First-principles data

crystal & symmetry & method & remark & result \\
\hline
SnGaNi & #216 & DFT-r2SCAN & metallic, and in good metals electrons carry most of the heat & electronic thermal conductivity by Wiedemann Franz at 300 K 100 W/(m K); bulk over shear modulus 2.35; longitudinal sound speed 4.64 km/s; transverse sound speed 2.42 km/s; mean sound speed 2.71 km/s; Debye temperature 312 K; minimum lattice thermal conductivity 0.79 W/(m K) \\
ZnScGe & #194 & DFT-r2SCAN & metallic, and in good metals electrons carry most of the heat & electronic thermal conductivity by Wiedemann Franz at 300 K 23 W/(m K); bulk over shear modulus 1.52; longitudinal sound speed 5.41 km/s; transverse sound speed 3.21 km/s; mean sound speed 3.55 km/s; Debye temperature 406 K; minimum lattice thermal conductivity 0.97 W/(m K) \\
L12 Pb3La & - & DFT-r2SCAN & metallic, and in good metals electrons carry most of the heat & electronic thermal conductivity by Wiedemann Franz at 300 K 31 W/(m K); bulk over shear modulus 2.94; longitudinal sound speed 2.70 km/s; transverse sound speed 1.31 km/s; mean sound speed 1.47 km/s; Debye temperature 140 K; minimum lattice thermal conductivity 0.30 W/(m K) \\
Zr4ON3 & #65 & DFT-r2SCAN & metallic, and in good metals electrons carry most of the heat & electronic thermal conductivity by Wiedemann Franz at 300 K 25 W/(m K); bulk over shear modulus 1.86; longitudinal sound speed 7.54 km/s; transverse sound speed 4.22 km/s; mean sound speed 4.70 km/s; Debye temperature 609 K; minimum lattice thermal conductivity 1.7 W/(m K) \\
NiAs-type NbS & P63/mmc & DFT-r2SCAN & metallic, and in good metals electrons carry most of the heat & electronic thermal conductivity by Wiedemann Franz at 300 K (PBEsol) 21 W/(m K); bulk over shear modulus 1.82; longitudinal sound speed 6.99 km/s; transverse sound speed 3.94 km/s; mean sound speed 4.38 km/s; Debye temperature 522 K; minimum lattice thermal conductivity 1.3 W/(m K) \\
Heusler InCu2Tm & - & DFT-r2SCAN & metallic, and in good metals electrons carry most of the heat & electronic thermal conductivity by Wiedemann Franz at 300 K 49 W/(m K); bulk over shear modulus 2.13; longitudinal sound speed 4.07 km/s; transverse sound speed 2.19 km/s; mean sound speed 2.44 km/s; Debye temperature 281 K; minimum lattice thermal conductivity 0.70 W/(m K) \\
AlIrRhMg & #216 & DFT-r2SCAN & metallic, and in good metals electrons carry most of the heat & electronic thermal conductivity by Wiedemann Franz at 300 K 310 W/(m K); bulk over shear modulus 1.73; longitudinal sound speed 5.70 km/s; transverse sound speed 3.25 km/s; mean sound speed 3.62 km/s; Debye temperature 448 K; minimum lattice thermal conductivity 1.2 W/(m K) \\
ZrHfAsP & #187 & DFT-r2SCAN & metallic, and in good metals electrons carry most of the heat & electronic thermal conductivity by Wiedemann Franz at 300 K 28 W/(m K); bulk over shear modulus 1.66; longitudinal sound speed 5.55 km/s; transverse sound speed 3.21 km/s; mean sound speed 3.57 km/s; Debye temperature 397 K; minimum lattice thermal conductivity 0.93 W/(m K) \\
Zr2BS MAX phase & - & DFT-r2SCAN & metallic, and in good metals electrons carry most of the heat & electronic thermal conductivity by Wiedemann Franz at 300 K 26 W/(m K); bulk over shear modulus 1.38; longitudinal sound speed 7.18 km/s; transverse sound speed 4.36 km/s; mean sound speed 4.82 km/s; Debye temperature 563 K; minimum lattice thermal conductivity 1.4 W/(m K) \\
Ga2Ni2MgLa & #164 & DFT-r2SCAN & metallic, and in good metals electrons carry most of the heat & electronic thermal conductivity by Wiedemann Franz at 300 K 27 W/(m K); bulk over shear modulus 2.20; longitudinal sound speed 4.70 km/s; transverse sound speed 2.50 km/s; mean sound speed 2.79 km/s; Debye temperature 317 K; minimum lattice thermal conductivity 0.79 W/(m K) \\
Al2GaCo & #63 & DFT-r2SCAN & metallic, and in good metals electrons carry most of the heat & electronic thermal conductivity by Wiedemann Franz at 300 K 37 W/(m K); bulk over shear modulus 1.70; longitudinal sound speed 6.26 km/s; transverse sound speed 3.59 km/s; mean sound speed 3.99 km/s; Debye temperature 495 K; minimum lattice thermal conductivity 1.3 W/(m K) \\
La2Rh2In & P4/mbm & DFT-r2SCAN & metallic, and in good metals electrons carry most of the heat & electronic thermal conductivity by Wiedemann Franz at 300 K 5.5 W/(m K); bulk over shear modulus 3.27; longitudinal sound speed 3.77 km/s; transverse sound speed 1.76 km/s; mean sound speed 1.98 km/s; Debye temperature 206 K; minimum lattice thermal conductivity 0.50 W/(m K) \\
Pt2La3 & #148 & DFT-r2SCAN & metallic, and in good metals electrons carry most of the heat & electronic thermal conductivity by Wiedemann Franz at 300 K 3.4 W/(m K); bulk over shear modulus 5.14; longitudinal sound speed 2.89 km/s; transverse sound speed 1.14 km/s; mean sound speed 1.29 km/s; Debye temperature 126 K; minimum lattice thermal conductivity 0.31 W/(m K) \\
InZnLaCa & #216 & DFT-r2SCAN & metallic, and in good metals electrons carry most of the heat & electronic thermal conductivity by Wiedemann Franz at 300 K 24 W/(m K); bulk over shear modulus 1.60; longitudinal sound speed 3.94 km/s; transverse sound speed 2.30 km/s; mean sound speed 2.55 km/s; Debye temperature 251 K; minimum lattice thermal conductivity 0.52 W/(m K) \\
GaCuPtIr & #216 & DFT-r2SCAN & metallic, and in good metals electrons carry most of the heat & electronic thermal conductivity by Wiedemann Franz at 300 K 150 W/(m K); bulk over shear modulus 3.28; longitudinal sound speed 4.56 km/s; transverse sound speed 2.12 km/s; mean sound speed 2.39 km/s; Debye temperature 298 K; minimum lattice thermal conductivity 0.86 W/(m K) \\
LaAg3Ga & Cm & DFT-r2SCAN & metallic, and in good metals electrons carry most of the heat & electronic thermal conductivity by Wiedemann Franz at 300 K (PBEsol) 15 W/(m K); bulk over shear modulus 4.82; longitudinal sound speed 3.33 km/s; transverse sound speed 1.34 km/s; mean sound speed 1.52 km/s; Debye temperature 163 K; minimum lattice thermal conductivity 0.43 W/(m K) \\
MgPdPtAu & Pmmm & DFT-r2SCAN & metallic, and in good metals electrons carry most of the heat & electronic thermal conductivity by Wiedemann Franz at 300 K 100 W/(m K); bulk over shear modulus 2.82; longitudinal sound speed 4.11 km/s; transverse sound speed 2.02 km/s; mean sound speed 2.27 km/s; Debye temperature 269 K; minimum lattice thermal conductivity 0.72 W/(m K) \\
IrMo3Ti4 & #47 & DFT-r2SCAN & metallic, and in good metals electrons carry most of the heat & electronic thermal conductivity by Wiedemann Franz at 300 K 26 W/(m K); bulk over shear modulus 4.35; longitudinal sound speed 5.34 km/s; transverse sound speed 2.24 km/s; mean sound speed 2.53 km/s; Debye temperature 303 K; minimum lattice thermal conductivity 0.88 W/(m K) \\
β′-ZnAu & - & DFT-r2SCAN & metallic, and in good metals electrons carry most of the heat & electronic thermal conductivity by Wiedemann Franz at 300 K 70 W/(m K); bulk over shear modulus 6.01; longitudinal sound speed 3.46 km/s; transverse sound speed 1.28 km/s; mean sound speed 1.45 km/s; Debye temperature 173 K; minimum lattice thermal conductivity 0.54 W/(m K) \\
InZnSc2 & #225 & DFT-r2SCAN & metallic, and in good metals electrons carry most of the heat & electronic thermal conductivity by Wiedemann Franz at 300 K 26 W/(m K); bulk over shear modulus 2.04; longitudinal sound speed 4.83 km/s; transverse sound speed 2.63 km/s; mean sound speed 2.93 km/s; Debye temperature 319 K; minimum lattice thermal conductivity 0.75 W/(m K) \\
AlCuSr2 & #160 & r2SCAN+rVV10 & metallic, and in good metals electrons carry most of the heat & electronic thermal conductivity by Wiedemann Franz at 300 K (r2SCAN) 17 W/(m K); bulk over shear modulus 2.77; longitudinal sound speed 3.12 km/s; transverse sound speed 1.54 km/s; mean sound speed 1.73 km/s; Debye temperature 160 K; minimum lattice thermal conductivity 0.33 W/(m K) \\
Pd3S8 & #148 & DFT-r2SCAN & metallic, and in good metals electrons carry most of the heat & electronic thermal conductivity by Wiedemann Franz at 300 K 17 W/(m K); bulk over shear modulus 3.61; longitudinal sound speed 4.67 km/s; transverse sound speed 2.10 km/s; mean sound speed 2.37 km/s; Debye temperature 268 K; minimum lattice thermal conductivity 0.71 W/(m K) \\
Pd6GeSi2 & P-62m & DFT-r2SCAN & metallic, and in good metals electrons carry most of the heat & electronic thermal conductivity by Wiedemann Franz at 300 K (PBEsol) 32 W/(m K); bulk over shear modulus 4.27; longitudinal sound speed 4.92 km/s; transverse sound speed 2.08 km/s; mean sound speed 2.35 km/s; Debye temperature 287 K; minimum lattice thermal conductivity 0.85 W/(m K) \\
Al4PdYGe2 & #166 & DFT-r2SCAN & metallic, and in good metals electrons carry most of the heat & electronic thermal conductivity by Wiedemann Franz at 300 K 39 W/(m K); bulk over shear modulus 1.65; longitudinal sound speed 5.88 km/s; transverse sound speed 3.41 km/s; mean sound speed 3.78 km/s; Debye temperature 419 K; minimum lattice thermal conductivity 0.98 W/(m K) \\